DFT results

Q: What does DFT (PBEsol) give for the (010) face of monoclinic InGa$_{2}$AlP$_{4}$ (Cm, monoclinic) (3.9 Å thick film)?
A: The surface formation energy is 0.63 J m-2.

Task: estimate the MACE-MPA-0 (machine-learned potential) result for the (010) face of orthorhombic FeCoAs$_{2}$ (Pmn2$_{1}$, orthorhombic) (15.6 Å thick film).
Answer: surface formation energy 1.74 J m-2

Task: estimate the PET-MAD-S 1.6 (machine-learned potential) result for the (11$\bar{2}$0) face of rhombohedral LaNi$_{2}$Si (R$\bar{3}$m, rhombohedral) (6.0 Å thick film).
Answer: surface formation energy 1.52 J m-2

Q: What does r2SCAN+rVV10 give for the (100) face of orthorhombic RuNiSi$_{2}$ (Pmn2$_{1}$, orthorhombic) (4.5 Å thick film) (remark: doubtful: it includes the strain energy of another functional's geometry)?
A: The surface formation energy is 2.45 J m-2.